First-principles data

We ran r2SCAN on a single H2O inserted as an intact molecule or an OH pair into an a-InGaZnO4 model cooled at 270 K/ps (at a site beside a void where it rests at charge 0 as two hydroxyls, with O bonded to Ga at 1.91 Å, In at 2.22 Å, Zn at 2.35 Å, and O bonded to Zn at 2.00 Å, Zn at 2.06 Å, In at 2.25 Å, Fermi level at the conduction band minimum, against water vapour) (remark: a learned potential made the glass; not checked against measurements, and a related check on crystals missed; without dispersion; one site in one model; includes a lasting rearrangement of the glass) and found that its charged-state formation energy (q = 0) is -1.54 eV.
We ran rev-vdW-DF2 on Mo((CH3)3CN)2(HN(CH3)2)N adsorbed on Mo/N-terminated β-Mo2N(001) (remark: this method missed its lab check; the program warned about an electronic state) and found that its formation energy referenced to solid Mo and gas-phase CH4, NH3 and H2 is 4.60 eV.
We ran r2SCAN on O_i defect in amorphous In-Ga-Zn oxide, cation ratio In:Ga:Zn = 1:2:1 (at a site where it rests at charge 0 as a peroxide ion, with O bonded to Zn at 2.04 Å, Zn at 2.04 Å, Zn at 2.05 Å, and O bonded to Ga at 2.01 Å, In at 2.20 Å, Fermi level at the conduction band minimum, against ½O2) (remark: a learned potential made the glass; not checked against measurements, and a related check on crystals missed; a single hole may be bound too weakly; one site in one model) and found that its charged-state formation energy (q = -1) is -0.07 eV.
When N on O's site in amorphous In-Ga-Zn oxide (In:Ga:Zn = 10:1:1) (at an O site originally bonded to In at 2.11 Å, In at 2.18 Å, In at 2.20 Å, In at 2.44 Å, Fermi level at the conduction band minimum, against ½N2 and ½O2) is calculated with HSE06 (relaxed in HSE06) (remark: a learned potential made the glass; not checked against measurements, and a related check on crystals missed; one site in one model), the charged-state formation energy (q = +1) is 4.56 eV, the charged-state formation energy (q = 0) is 4.66 eV and the charged-state formation energy (q = -1) is 4.23 eV.
We ran HSE06 (relaxed in HSE06) on fluorine interstitial (F_i) in amorphous In-Zn oxide with In:Zn = 5:1 (site occupied as fluoride at defect charge -1, F shared by two In cations 2.16 and 2.20 Å away, electron chemical potential at the CBM, ½F2 reference state) (remark: a learned potential made the glass; not checked against measurements; one site in one model) and found that its charged-state formation energy (q = -1) is -2.95 eV.
When a peroxo species hosting self-trapped holes (charge state +2) in amorphous In-Ga-Zn-O (cation composition 2:1:2) (mean over sites at the VBM, electron chemical potential at the CBM, referenced to the defect-free host film) is calculated with HISS (remark: a learned potential made the glass; not checked against measurements, and a related check on crystals missed), the charged-state formation energy (q = +2) is 3.94 eV.
When CH3CH2CH2C_ads on ruthenium (10-15) is calculated with rev-vdW-DF2 (remark: this method missed its lab check), the ΔE_form (ref. CH4(g) and H2(g)) is 1.87 eV.
We ran r²SCAN+rVV10//rev-vdW-DF2 on SiHOCH3 adspecies on the Si termination of TaSi2(10-12) (remark: the same calculation in rev-vdW-DF2 missed its lab check; the surface itself rearranges) and found that its formation energy referenced to gas-phase CH4, H2O, SiH4 and H2 is -0.54 eV.
We ran r²SCAN+rVV10//rev-vdW-DF2 on NH2 on the (110) surface of molybdenum precovered with 1.7 (CH3)3CN species per nm² (in-plane cell area 1.75 nm²) (remark: the same calculation in rev-vdW-DF2 missed its lab check on clean surfaces) and found that its ΔE_form (ref. NH3(g) and H2(g)) is -1.32 eV.
When Co(tmeda)Cl adsorbed on Co/Si-terminated CoSi(100) precovered with 16.6 Si per nm² (1.56 nm² cell, tmeda: tetramethylethylenediamine) is calculated with r²SCAN+rVV10//rev-vdW-DF2 (remark: the same calculation in rev-vdW-DF2 missed its lab check on clean surfaces; an adsorbed state may be short-lived; the slab's lower magnetic state isn't used), the ΔE_form, energy zero set by solid Co and CH4, NH3, HCl and H2 gases is 3.47 eV.
We ran DD-PBE0 on a peroxo species hosting self-trapped holes (charge state +2) in amorphous In-Ga-Zn-O (cation composition 1:3:6) (on atoms within a few Å of an O site of the highest valence state, which started with Zn bonds of 1.87, 1.91 and 1.92 Å, for EC − EF = 0, perfect film taken as zero) (remark: a learned potential made the glass; not checked against measurements, and a related check on crystals missed; one site in one model) and found that its charged-state formation energy (q = +2) is 5.19 eV.
We ran r²SCAN+rVV10//rev-vdW-DF2 on IrO_ads on iridium (211) (remark: the same calculation in rev-vdW-DF2 missed its lab check) and found that its formation energy referenced to solid Ir and gas-phase H2O and H2 is 0.20 eV.